formula, system, method, remark, ¹⁷⁷Hf Fermi contact hyperfine interaction [MHz], axial hyperfine constant b of hafnium-177 with A∥ = a + 2b [MHz]
baddeleyite-type hafnium(IV) oxide, "hydrogen–hydrogen defect pair (Hᵢ–Hᵢ), charge +1, spin 1/2, about C1 symmetry, nucleus: Hf with 7 O at 2.05 to 2.26 Å, 5.64 Å from the atom with the most spin", PBEsol on HSE06 geometries, "hardly checked against measurements for such a metal; this charge is never the stable one; the orbital term is left out, and may be large; the isotropic part lacks core polarization", 15.6, -0.47